DFT results

1. orthorhombic dimolybdenum carbide in Pbcn, No. 60, diffusion of interstitial Mg, cell edges ordered a < c < b: r2SCAN q_Bader(Mg) at the transition state 1.54 e, Mg magnetic moment at the saddle point 0 μ_B, defect relaxation volume in the saddle-point configuration 15.7 Å³, shortest Mg-C interatomic distance at the saddle point 2.21 Å, shortest Mg-Mo interatomic distance at the saddle point 2.34 Å
2. Mg interstitial in a-Ga2O3, q = +2 e, averaged over the simulation cells: r2SCAN (remark: a learned potential made the glass) Bader charge of magnesium (Mg) at the saddle point of the diffusion hop 1.75 e, total spin moment at the transition state (TS) of the hop 0.0 μ_B, minimum Mg–neighbour separation at the saddle point of the migration path 1.92 Å, saddle-point strain energy of the amorphous network during migration 4.10 eV